According to PBE0-D4//rev-vdW-DF2, solid Sn(C7H11N2)2 (C7H11N2 has SMILES CN(C)Cc1ccc[n-]1) (molecular crystal, space group P21/c, 4 formula units per primitive cell) (remark: the same calculation in rev-vdW-DF2 missed its lab check on differences between like compounds) has a sublimation enthalpy at 298 K of 117.1 kJ/mol.
At the r²SCAN+rVV10//rev-vdW-DF2 level, solid C9H18N3O6Sb (SMILES CN(C)C(=O)[O][Sb]([O]C(=O)N(C)C)[O]C(=O)N(C)C) (P21/c molecular crystal with 4 formula units in the primitive unit cell) (remark: the same calculation in rev-vdW-DF2 missed its lab check on differences between like compounds) shows a sublimation enthalpy at 298 K of 152.1 kJ/mol.
According to r²SCAN+rVV10//rev-vdW-DF2, the sublimation 1/2 Mn2(C4H14NSi2)4(s) → MnC8H28N2Si4(g) (C4H14NSi2 has SMILES C[SiH](C)[N-][SiH](C)C) (molecular crystal, space group P-1, 1 formula unit per primitive cell) (remark: the same calculation in rev-vdW-DF2 missed its lab check on differences between like compounds; the crystal's bond lengths may be wrong, to judge by measurements) has a sublimation enthalpy at 298 K of 179.7 kJ/mol.